Relaxed structures from a DFT study of the etch step (*N)2Si(OH)2 + H3PO4(g) → (*N)Si(OH)2(OPO(OH)2)···*NH (H3PO4 adding across the Si-N back bond; once the site has reacted with 1 H2O; the site also has a dative bond to *NH2) on β-Si3N4(0001) with 6.0 NH2 and 6.0 NH per nm²

They can include metastable forms and reference structures, such as a clean host or a free molecule. Learned potentials proposed many of the starting structures, and made any amorphous part.

A slab (H46N68O2Si45), relaxed in r2SCAN+rVV10 with the first 60 atoms held:
161
Lattice="13.1581 0 0 -6.5791 11.3953 0 0 0 27.5" pbc="T T F"
H 10.907 0.976 6
H 6.859 1.361 6
H 1.971 1.461 6
H 4.328 4.775 6
H 0.28 5.159 6
H 8.55 5.26 6
H -2.251 8.573 6
H 6.859 8.958 6
H 1.971 9.058 6
H 4.546 1.866 6.36
H -0.657 2.727 6.36
H 9.269 3.005 6.359
H -2.033 5.664 6.36
H 5.922 6.525 6.36
H 2.689 6.803 6.359
H 4.546 9.463 6.36
H -0.657 10.323 6.36
H -3.89 10.602 6.359
N 8.772 0 7.197
Si 10.487 0.212 7.197
Si 7.731 1.379 7.197
Si 1.52 2.207 7.197
N -0.203 2.392 7.197
N 4.609 2.426 7.197
N 8.752 2.779 7.197
N 2.193 3.798 7.197
Si 3.908 4.011 7.197
Si 1.152 5.177 7.197
Si 8.099 6.006 7.197
N -1.97 6.225 7.197
N 6.376 6.191 7.197
N 2.173 6.577 7.197
N -4.386 7.597 7.197
Si -2.672 7.809 7.197
Si 7.731 8.975 7.197
Si 1.52 9.804 7.197
N -0.203 9.989 7.197
N 4.609 10.023 7.197
N -4.406 10.375 7.197
N 4.386 0 8.649
N 10.985 1.02 8.649
N 1.97 1.372 8.649
N 6.783 1.406 8.649
Si 5.059 1.591 8.649
Si -1.152 2.42 8.649
Si 9.251 3.586 8.649
N -2.193 3.799 8.649
N 4.406 4.818 8.649
N 0.203 5.205 8.649
N 8.549 5.171 8.649
Si -1.52 5.389 8.649
Si 5.427 6.218 8.649
Si 2.672 7.384 8.649
N 4.386 7.597 8.649
N -2.173 8.617 8.649
N 1.97 8.969 8.649
N 6.782 9.003 8.649
Si 5.059 9.188 8.649
Si -1.152 10.017 8.649
Si -3.908 11.183 8.649
Si 10.506 0.197 10.11
Si 7.741 1.378 10.097
Si 1.517 2.189 10.148
N -0.219 2.404 10.106
N 4.619 2.413 10.089
N 8.755 2.785 10.087
N 2.19 3.785 10.119
Si 3.907 3.996 10.099
Si 1.161 5.176 10.096
Si 8.074 6.008 10.1
N -1.967 6.222 10.082
N 6.352 6.182 10.099
N 2.175 6.585 10.089
N 8.768 7.596 10.131
Si -2.671 7.804 10.098
Si 7.74 8.99 10.099
Si 1.509 9.8 10.104
N -0.215 9.989 10.093
N 4.629 10.01 10.099
N -4.39 10.384 10.093
N 2.207 11.391 10.136
N 6.805 1.403 11.548
Si -1.215 2.449 11.509
Si 9.216 3.608 11.539
N 0.204 5.204 11.543
Si -1.509 5.402 11.533
Si 2.671 7.389 11.549
N 4.39 0.003 11.642
N 11.016 1 11.584
N 1.905 1.347 11.62
Si 5.084 1.594 11.55
N 10.927 3.826 11.596
N 4.369 4.801 11.554
N 8.505 5.172 11.554
Si 5.398 6.182 11.561
N 4.388 7.588 11.64
N -2.163 8.592 11.556
N 1.95 8.963 11.555
N 6.803 9.011 11.558
Si 5.082 9.168 11.555
Si -1.163 10.006 11.553
Si -3.909 11.198 11.559
N 4.621 2.479 12.918
N 8.754 2.716 12.922
N -2.017 6.238 12.929
N 6.403 6.196 12.947
N 2.188 6.501 12.923
N -0.159 10.012 12.938
N 4.552 10.019 12.934
N -4.339 10.251 12.931
Si 10.477 0.19 13.036
Si 7.722 1.353 13.014
N -0.297 2.648 13.024
Si 3.818 3.981 13.002
Si 1.171 5.135 12.993
Si 8.095 5.982 13.025
Si -2.679 7.806 13.014
Si 7.738 8.913 13.01
Si 1.535 9.795 13.018
N 2.11 3.713 13.123
Si 1.469 2.002 13.244
N 8.778 7.558 13.186
N 2.191 11.389 13.177
H -0.429 3.603 13.385
H 4.215 1.862 13.622
H -2.42 5.601 13.613
H 2.942 6.441 13.609
H 6.052 6.852 13.643
H 4.125 9.383 13.607
H -3.566 10.174 13.592
H -0.496 10.694 13.616
H -0.872 2.112 13.691
H 9.456 2.79 13.651
H -5.503 11.26 13.777
O 0.538 0.667 13.899
N 6.736 1.292 14.427
N 4.232 4.895 14.42
N 0.146 5.121 14.393
N 8.653 5.142 14.435
N -2.233 8.7 14.426
N 6.733 8.88 14.412
N 2.099 8.96 14.418
N 10.991 1.007 14.476
O 2.622 1.71 14.496
H -1.253 8.914 14.546
H 6.067 9.633 14.517
H 6.052 2.019 14.577
H 8.246 4.233 14.609
H 5.218 5.066 14.564
H -0.468 5.906 14.552
H 1.811 8.002 14.553
H 11.906 0.719 14.814
H 2.356 0.931 14.99
H 10.315 1.065 15.222
H 0.595 4.804 15.241
H 7.193 1.009 15.281
H 3.813 4.504 15.254
H 8.618 5.71 15.271
H -2.649 8.366 15.285
H 7.228 8.708 15.276
H 2.077 9.486 15.28

A slab (H49N68O6PSi45), relaxed in r2SCAN+rVV10 with the first 60 atoms held:
169
Lattice="13.1581 0 0 -6.5791 11.3953 0 0 0 27.5" pbc="T T F"
H 10.907 0.976 6
H 6.859 1.361 6
H 1.971 1.461 6
H 4.328 4.775 6
H 0.28 5.159 6
H 8.55 5.26 6
H -2.251 8.573 6
H 6.859 8.958 6
H 1.971 9.058 6
H 4.546 1.866 6.36
H -0.657 2.727 6.36
H 9.269 3.005 6.359
H -2.033 5.664 6.36
H 5.922 6.525 6.36
H 2.689 6.803 6.359
H 4.546 9.463 6.36
H -0.657 10.323 6.36
H -3.89 10.602 6.359
N 8.772 0 7.197
Si 10.487 0.212 7.197
Si 7.731 1.379 7.197
Si 1.52 2.207 7.197
N -0.203 2.392 7.197
N 4.609 2.426 7.197
N 8.752 2.779 7.197
N 2.193 3.798 7.197
Si 3.908 4.011 7.197
Si 1.152 5.177 7.197
Si 8.099 6.006 7.197
N -1.97 6.225 7.197
N 6.376 6.191 7.197
N 2.173 6.577 7.197
N -4.386 7.597 7.197
Si -2.672 7.809 7.197
Si 7.731 8.975 7.197
Si 1.52 9.804 7.197
N -0.203 9.989 7.197
N 4.609 10.023 7.197
N -4.406 10.375 7.197
N 4.386 0 8.649
N 10.985 1.02 8.649
N 1.97 1.372 8.649
N 6.783 1.406 8.649
Si 5.059 1.591 8.649
Si -1.152 2.42 8.649
Si 9.251 3.586 8.649
N -2.193 3.799 8.649
N 4.406 4.818 8.649
N 0.203 5.205 8.649
N 8.549 5.171 8.649
Si -1.52 5.389 8.649
Si 5.427 6.218 8.649
Si 2.672 7.384 8.649
N 4.386 7.597 8.649
N -2.173 8.617 8.649
N 1.97 8.969 8.649
N 6.782 9.003 8.649
Si 5.059 9.188 8.649
Si -1.152 10.017 8.649
Si -3.908 11.183 8.649
Si 10.507 0.197 10.109
Si 7.745 1.375 10.093
Si 1.512 2.191 10.142
N -0.221 2.401 10.107
N 4.618 2.417 10.087
N 8.757 2.784 10.088
N 2.188 3.782 10.125
Si 3.904 4 10.1
Si 1.159 5.176 10.101
Si 8.073 6.008 10.1
N -1.961 6.223 10.085
N 6.35 6.185 10.1
N 2.176 6.584 10.088
N 8.768 7.596 10.129
Si -2.671 7.803 10.098
Si 7.738 8.988 10.1
Si 1.51 9.799 10.104
N -0.216 9.99 10.094
N 4.63 10.011 10.1
N -4.39 10.382 10.093
N 2.209 11.389 10.129
N 6.81 1.393 11.54
Si 5.096 1.604 11.543
Si -1.217 2.446 11.512
Si 9.217 3.61 11.54
Si -1.5 5.402 11.539
N 11.014 1 11.582
N 1.899 1.339 11.616
N 10.93 3.826 11.604
N 4.356 4.814 11.551
N 0.212 5.194 11.551
N 8.508 5.174 11.552
Si 5.394 6.188 11.562
Si 2.667 7.386 11.552
N 4.384 7.594 11.646
N -2.174 8.603 11.553
N 1.949 8.961 11.554
N 6.799 9.015 11.558
Si 5.076 9.174 11.56
Si -1.162 10.01 11.554
Si -3.901 11.192 11.552
N 4.392 0.013 11.65
N 4.674 2.52 12.902
N 8.744 2.72 12.919
N -2.023 6.246 12.922
N 6.402 6.19 12.944
N 2.18 6.494 12.921
N -0.162 10.005 12.939
N 4.56 10.033 12.944
N -4.351 10.261 12.935
Si 10.467 0.198 13.04
Si 7.72 1.352 13.011
N -0.284 2.63 13.024
Si 3.833 4 13.011
Si 1.161 5.133 13.029
Si 8.094 5.983 13.026
Si -2.682 7.811 13.01
Si 7.726 8.907 13.014
Si 1.533 9.79 13.019
Si 1.492 2.021 13.212
N 2.12 3.703 13.159
N 8.775 7.562 13.179
N 2.184 11.386 13.159
H -0.416 3.591 13.377
H 4.331 1.901 13.631
H -2.407 5.609 13.617
H 2.914 6.477 13.628
H 4.128 9.395 13.614
H -3.561 10.137 13.574
H -0.501 10.679 13.624
H -0.861 2.1 13.701
H 9.409 2.849 13.672
H 6.04 6.82 13.657
H -5.459 11.249 13.696
O 0.595 0.656 13.942
N 6.745 1.293 14.434
O 2.718 1.639 14.429
N 4.23 4.898 14.433
N 0.163 5.144 14.408
N 8.651 5.151 14.437
N -2.254 8.72 14.418
N 6.736 8.886 14.419
N 2.101 8.963 14.419
N 10.957 1.032 14.47
H 6.047 9.617 14.525
H 6.116 2.057 14.63
H 8.221 4.262 14.65
H 5.203 5.057 14.646
H -0.519 5.869 14.552
H 1.788 8.018 14.589
H -1.273 8.919 14.558
H 2.651 0.727 14.727
H 11.795 0.737 14.948
H 10.253 1.307 15.138
H 0.26 4.514 15.198
H 7.205 0.961 15.27
H 3.702 4.654 15.259
H 8.682 5.732 15.263
H -2.688 8.403 15.274
H 7.223 8.718 15.289
H 2.131 9.506 15.27
H 0.654 0.629 15.466
H 2.613 2.378 15.919
O -0.197 3.021 16.371
O 0.74 0.656 16.492
O 2.307 2.618 16.836
P 0.814 2.142 16.993
O 0.691 2.039 18.571
H -0.155 2.393 18.862

A slab (H49N68O6PSi45), relaxed in r2SCAN+rVV10 with the first 60 atoms held:
169
Lattice="13.1581 0 0 -6.5791 11.3953 0 0 0 27.5" pbc="T T F"
H 10.907 0.976 6
H 6.859 1.361 6
H 1.971 1.461 6
H 4.328 4.775 6
H 0.28 5.159 6
H 8.55 5.26 6
H -2.251 8.573 6
H 6.859 8.958 6
H 1.971 9.058 6
H 4.546 1.866 6.36
H -0.657 2.727 6.36
H 9.269 3.005 6.359
H -2.033 5.664 6.36
H 5.922 6.525 6.36
H 2.689 6.803 6.359
H 4.546 9.463 6.36
H -0.657 10.323 6.36
H -3.89 10.602 6.359
N 8.772 0 7.197
Si 10.487 0.212 7.197
Si 7.731 1.379 7.197
Si 1.52 2.207 7.197
N -0.203 2.392 7.197
N 4.609 2.426 7.197
N 8.752 2.779 7.197
N 2.193 3.798 7.197
Si 3.908 4.011 7.197
Si 1.152 5.177 7.197
Si 8.099 6.006 7.197
N -1.97 6.225 7.197
N 6.376 6.191 7.197
N 2.173 6.577 7.197
N -4.386 7.597 7.197
Si -2.672 7.809 7.197
Si 7.731 8.975 7.197
Si 1.52 9.804 7.197
N -0.203 9.989 7.197
N 4.609 10.023 7.197
N -4.406 10.375 7.197
N 4.386 0 8.649
N 10.985 1.02 8.649
N 1.97 1.372 8.649
N 6.783 1.406 8.649
Si 5.059 1.591 8.649
Si -1.152 2.42 8.649
Si 9.251 3.586 8.649
N -2.193 3.799 8.649
N 4.406 4.818 8.649
N 0.203 5.205 8.649
N 8.549 5.171 8.649
Si -1.52 5.389 8.649
Si 5.427 6.218 8.649
Si 2.672 7.384 8.649
N 4.386 7.597 8.649
N -2.173 8.617 8.649
N 1.97 8.969 8.649
N 6.782 9.003 8.649
Si 5.059 9.188 8.649
Si -1.152 10.017 8.649
Si -3.908 11.183 8.649
Si 10.506 0.197 10.111
Si 7.744 1.378 10.096
Si 1.515 2.189 10.145
N -0.22 2.401 10.106
N 4.622 2.416 10.089
N 8.755 2.786 10.089
N 2.187 3.784 10.119
Si 3.902 3.996 10.096
Si 1.159 5.174 10.097
Si 8.08 6.011 10.1
N -1.965 6.223 10.08
N 6.354 6.184 10.102
N 2.173 6.585 10.088
N 8.768 7.599 10.126
Si -2.669 7.806 10.105
Si 7.741 8.99 10.098
Si 1.506 9.801 10.103
N -0.218 9.988 10.096
N 4.629 10.008 10.098
N -4.391 10.386 10.094
N 2.208 11.39 10.133
N 6.812 1.399 11.546
Si 5.095 1.597 11.547
Si -1.215 2.448 11.51
Si 9.216 3.614 11.542
N 0.205 5.198 11.544
Si -1.511 5.402 11.53
Si 2.666 7.389 11.546
N 4.394 0.008 11.649
N 11.022 0.995 11.587
N 1.916 1.352 11.616
N 10.927 3.824 11.593
N 4.346 4.811 11.55
N 8.518 5.183 11.553
Si 5.392 6.178 11.552
N 4.384 7.586 11.64
N -2.171 8.59 11.565
N 1.95 8.964 11.555
N 6.802 9.016 11.56
Si 5.079 9.165 11.55
Si -1.168 9.998 11.56
Si -3.902 11.199 11.555
N 4.656 2.506 12.908
N 8.746 2.726 12.925
N -2.011 6.241 12.916
N 6.406 6.158 12.931
N 2.185 6.498 12.922
N -0.158 10.012 12.939
N 4.535 10.003 12.94
N -4.338 10.255 12.927
Si 10.481 0.193 13.043
Si 7.725 1.356 13.018
N -0.295 2.644 13.021
Si 3.815 3.984 12.999
Si 1.159 5.137 13.002
Si 8.101 5.981 13.034
Si -2.673 7.804 13.05
Si 7.754 8.916 13.005
Si 1.531 9.8 13.015
Si 1.478 1.998 13.235
N 2.106 3.715 13.151
N 8.771 7.56 13.176
N 2.196 11.39 13.172
H -0.434 3.597 13.383
H 4.266 1.9 13.628
H -2.343 5.611 13.64
H 2.921 6.488 13.625
H 4.007 9.374 13.552
H -3.62 10.255 13.647
H -0.504 10.676 13.63
H -0.864 2.102 13.691
H 9.422 2.832 13.673
H 5.883 6.393 13.763
H -5.477 11.279 13.839
O 0.554 0.683 13.901
H 5.895 9.518 14.221
N 6.749 1.285 14.434
N 4.265 4.868 14.44
N 0.14 5.134 14.401
N 2.112 8.963 14.411
N 11.002 0.996 14.483
O 2.672 1.698 14.466
N 8.626 5.175 14.46
N -2.174 8.511 14.516
N 6.774 9.045 14.458
H 6.066 2.002 14.619
H -0.461 5.925 14.582
H 1.773 8.026 14.573
H -1.231 8.864 14.571
H 2.774 0.766 14.743
H 8.244 4.28 14.717
H 5.232 4.747 14.716
H 11.904 0.695 14.845
H 6.543 8.139 14.849
H -2.792 9.036 15.123
H 10.32 1.061 15.224
H 3.679 4.595 15.22
H 0.561 4.777 15.247
H 7.177 0.929 15.274
H 8.806 5.763 15.261
H 2.116 9.504 15.265
H 7.077 9.838 15.761
O -3.648 10.748 15.903
H 1.881 1.654 16.079
O 7.122 10.329 16.686
O 1.613 1.253 16.942
P -4.709 11.089 16.888
O -4.373 10.74 18.399
H -3.674 11.299 18.75

A slab (H49N68O6PSi45), relaxed in r2SCAN+rVV10 with the first 60 atoms held:
169
Lattice="13.1581 0 0 -6.5791 11.3953 0 0 0 27.5" pbc="T T F"
H 10.907 0.976 6
H 6.859 1.361 6
H 1.971 1.461 6
H 4.328 4.775 6
H 0.28 5.159 6
H 8.55 5.26 6
H -2.251 8.573 6
H 6.859 8.958 6
H 1.971 9.058 6
H 4.546 1.866 6.36
H -0.657 2.727 6.36
H 9.269 3.005 6.359
H -2.033 5.664 6.36
H 5.922 6.525 6.36
H 2.689 6.803 6.359
H 4.546 9.463 6.36
H -0.657 10.323 6.36
H -3.89 10.602 6.359
N 8.772 0 7.197
Si 10.487 0.212 7.197
Si 7.731 1.379 7.197
Si 1.52 2.207 7.197
N -0.203 2.392 7.197
N 4.609 2.426 7.197
N 8.752 2.779 7.197
N 2.193 3.798 7.197
Si 3.908 4.011 7.197
Si 1.152 5.177 7.197
Si 8.099 6.006 7.197
N -1.97 6.225 7.197
N 6.376 6.191 7.197
N 2.173 6.577 7.197
N -4.386 7.597 7.197
Si -2.672 7.809 7.197
Si 7.731 8.975 7.197
Si 1.52 9.804 7.197
N -0.203 9.989 7.197
N 4.609 10.023 7.197
N -4.406 10.375 7.197
N 4.386 0 8.649
N 10.985 1.02 8.649
N 1.97 1.372 8.649
N 6.783 1.406 8.649
Si 5.059 1.591 8.649
Si -1.152 2.42 8.649
Si 9.251 3.586 8.649
N -2.193 3.799 8.649
N 4.406 4.818 8.649
N 0.203 5.205 8.649
N 8.549 5.171 8.649
Si -1.52 5.389 8.649
Si 5.427 6.218 8.649
Si 2.672 7.384 8.649
N 4.386 7.597 8.649
N -2.173 8.617 8.649
N 1.97 8.969 8.649
N 6.782 9.003 8.649
Si 5.059 9.188 8.649
Si -1.152 10.017 8.649
Si -3.908 11.183 8.649
Si 10.506 0.197 10.109
Si 7.745 1.375 10.093
Si 1.512 2.191 10.142
N -0.221 2.401 10.107
N 4.618 2.416 10.087
N 8.757 2.784 10.088
N 2.188 3.782 10.125
Si 3.905 4 10.1
Si 1.159 5.176 10.101
Si 8.073 6.008 10.1
N -1.961 6.223 10.085
N 6.35 6.185 10.1
N 2.176 6.584 10.088
N 8.768 7.596 10.129
Si -2.67 7.803 10.098
Si 7.738 8.987 10.1
Si 1.51 9.799 10.104
N -0.216 9.99 10.093
N 4.63 10.01 10.1
N -4.39 10.382 10.093
N 2.209 11.389 10.129
N 6.81 1.393 11.54
Si 5.096 1.604 11.544
Si -1.216 2.446 11.512
Si 9.217 3.611 11.54
Si -1.5 5.402 11.539
N 4.392 0.013 11.65
N 11.014 1 11.582
N 1.899 1.339 11.616
N 10.93 3.826 11.604
N 4.356 4.814 11.551
N 0.212 5.194 11.551
N 8.508 5.175 11.552
Si 5.394 6.188 11.562
Si 2.666 7.386 11.551
N 4.384 7.594 11.646
N -2.173 8.603 11.553
N 1.949 8.961 11.554
N 6.799 9.014 11.558
Si 5.077 9.174 11.56
Si -1.162 10.009 11.554
Si -3.901 11.192 11.551
N 4.672 2.519 12.903
N 8.743 2.72 12.919
N -2.022 6.246 12.923
N 6.403 6.191 12.944
N 2.18 6.495 12.92
N -0.162 10.005 12.939
N 4.56 10.032 12.945
N -4.352 10.261 12.935
Si 10.467 0.198 13.04
Si 7.72 1.352 13.011
N -0.284 2.629 13.025
Si 3.833 4 13.011
Si 1.16 5.134 13.029
Si 8.094 5.983 13.025
Si -2.682 7.811 13.01
Si 7.726 8.907 13.013
Si 1.533 9.79 13.019
Si 1.492 2.022 13.212
N 2.12 3.703 13.157
N 8.776 7.562 13.179
N 2.184 11.385 13.159
H -0.417 3.59 13.378
H 4.329 1.9 13.632
H -2.408 5.609 13.617
H 2.914 6.478 13.627
H 4.129 9.394 13.614
H -3.562 10.137 13.575
H -0.5 10.681 13.623
H -0.862 2.098 13.702
H 9.407 2.851 13.673
H 6.04 6.821 13.657
H -5.457 11.247 13.69
O 0.594 0.653 13.938
N 6.747 1.29 14.435
O 2.714 1.641 14.431
N 4.23 4.901 14.431
N 0.164 5.144 14.409
N 8.65 5.151 14.437
N -2.253 8.721 14.418
N 6.736 8.884 14.419
N 2.101 8.964 14.419
N 10.957 1.033 14.47
H 6.049 9.616 14.527
H 6.118 2.053 14.636
H 8.219 4.263 14.65
H 5.204 5.059 14.643
H -0.519 5.868 14.554
H 1.786 8.02 14.592
H -1.272 8.921 14.554
H 2.646 0.728 14.728
H 11.789 0.729 14.954
H 10.25 1.308 15.134
H 0.264 4.514 15.2
H 7.204 0.949 15.267
H 3.704 4.656 15.259
H 8.679 5.732 15.264
H -2.684 8.402 15.275
H 7.222 8.711 15.287
H 2.134 9.508 15.269
H 0.646 0.626 15.45
H 2.618 2.362 15.937
O -0.18 3.026 16.376
O 0.722 0.645 16.481
O 2.313 2.581 16.859
P 0.812 2.124 16.997
O 0.673 2.005 18.572
H -0.152 2.406 18.863

A slab (H49N68O6PSi45), relaxed in r2SCAN+rVV10 with the first 60 atoms held:
169
Lattice="13.1581 0 0 -6.5791 11.3953 0 0 0 27.5" pbc="T T F"
H 10.907 0.976 6
H 6.859 1.361 6
H 1.971 1.461 6
H 4.328 4.775 6
H 0.28 5.159 6
H 8.55 5.26 6
H -2.251 8.573 6
H 6.859 8.958 6
H 1.971 9.058 6
H 4.546 1.866 6.36
H -0.657 2.727 6.36
H 9.269 3.005 6.359
H -2.033 5.664 6.36
H 5.922 6.525 6.36
H 2.689 6.803 6.359
H 4.546 9.463 6.36
H -0.657 10.323 6.36
H -3.89 10.602 6.359
N 8.772 0 7.197
Si 10.487 0.212 7.197
Si 7.731 1.379 7.197
Si 1.52 2.207 7.197
N -0.203 2.392 7.197
N 4.609 2.426 7.197
N 8.752 2.779 7.197
N 2.193 3.798 7.197
Si 3.908 4.011 7.197
Si 1.152 5.177 7.197
Si 8.099 6.006 7.197
N -1.97 6.225 7.197
N 6.376 6.191 7.197
N 2.173 6.577 7.197
N -4.386 7.597 7.197
Si -2.672 7.809 7.197
Si 7.731 8.975 7.197
Si 1.52 9.804 7.197
N -0.203 9.989 7.197
N 4.609 10.023 7.197
N -4.406 10.375 7.197
N 4.386 0 8.649
N 10.985 1.02 8.649
N 1.97 1.372 8.649
N 6.783 1.406 8.649
Si 5.059 1.591 8.649
Si -1.152 2.42 8.649
Si 9.251 3.586 8.649
N -2.193 3.799 8.649
N 4.406 4.818 8.649
N 0.203 5.205 8.649
N 8.549 5.171 8.649
Si -1.52 5.389 8.649
Si 5.427 6.218 8.649
Si 2.672 7.384 8.649
N 4.386 7.597 8.649
N -2.173 8.617 8.649
N 1.97 8.969 8.649
N 6.782 9.003 8.649
Si 5.059 9.188 8.649
Si -1.152 10.017 8.649
Si -3.908 11.183 8.649
N 8.793 0.006 10.149
Si 10.518 0.21 10.125
Si 7.742 1.386 10.101
Si 1.504 2.206 10.095
N -0.222 2.403 10.125
N 4.632 2.419 10.089
N 8.757 2.789 10.091
Si 3.912 3.998 10.113
Si 1.156 5.184 10.112
Si 8.068 5.997 10.104
N -1.959 6.227 10.077
N 6.343 6.163 10.106
N 2.176 6.586 10.086
N 8.764 7.584 10.128
Si -2.676 7.802 10.094
Si 7.736 8.975 10.098
Si 1.521 9.805 10.105
N -0.206 9.988 10.089
N 4.629 10.015 10.098
N -4.388 10.361 10.081
N 2.189 3.791 10.153
N 2.007 1.322 11.464
Si 5.085 1.59 11.546
Si 9.228 3.611 11.545
Si -1.514 5.405 11.528
Si 2.684 7.391 11.54
N -2.181 8.61 11.545
Si 5.084 9.168 11.549
Si -3.869 11.159 11.524
N 11.046 1.002 11.614
N 6.805 1.422 11.558
Si -1.172 2.456 11.579
N 10.939 3.825 11.59
N 4.348 4.784 11.593
N 0.208 5.21 11.568
N 8.504 5.171 11.559
Si 5.39 6.17 11.573
N 4.397 7.587 11.625
N 1.961 8.963 11.554
N 6.803 9.025 11.556
Si -1.142 9.994 11.552
N -2.162 11.384 11.646
H 2.473 1.971 12.092
N 4.493 2.445 12.89
N 8.766 2.714 12.927
N 6.406 6.205 12.946
N -2.089 6.254 12.881
N 2.239 6.477 12.897
N -0.144 9.995 12.936
N 4.56 10.013 12.932
N -4.374 10.319 12.943
Si 7.729 1.355 13.022
Si 8.098 6.007 13.025
Si -2.705 7.83 13.002
Si 7.715 8.956 13.025
Si 1.55 9.784 13.028
Si 10.481 0.179 13.055
Si 3.791 3.997 13.077
Si 1.127 5.202 13.064
N -0.409 2.729 13.208
N 8.755 7.598 13.18
N 2.193 11.386 13.186
N 2.059 3.754 13.375
H -0.647 3.696 13.47
H 4.183 1.828 13.636
H -2.43 5.624 13.603
H 2.964 6.475 13.612
H 6.047 6.853 13.645
H 4.176 9.373 13.626
H -3.6 10.217 13.603
H -0.492 10.667 13.619
H 1.268 0.104 13.727
H 9.441 2.818 13.676
H -1.08 2.203 13.806
O 0.71 0.788 14.169
Si 1.252 2.369 14.193
H -0.562 6.219 14.284
N 6.714 1.312 14.414
N 8.658 5.173 14.432
N 0.054 5.425 14.37
N -2.238 8.712 14.412
N 2.104 8.944 14.423
N 6.727 8.912 14.432
N 10.997 0.95 14.514
N 4.31 4.88 14.454
H -1.254 8.907 14.529
H 6.051 2.059 14.562
H 8.245 4.274 14.633
H 5.292 5.077 14.574
H 1.773 8.004 14.59
H 6.105 9.691 14.591
H 11.912 0.691 14.872
O 2.79 1.84 14.921
H 2.639 0.956 15.272
H 7.145 1.021 15.279
H 10.322 1.038 15.258
H 3.843 4.688 15.33
H 0.35 5.305 15.335
H 8.69 5.74 15.268
H -2.642 8.371 15.274
H 7.229 8.679 15.278
H 2.12 9.479 15.279
O 0.553 2.913 15.643
H 2.908 2.771 16.2
O 2.654 3.446 16.902
P 1.084 3.558 16.959
O 0.616 4.921 17.24
O 0.592 2.512 18.064
H 0.31 2.984 18.854
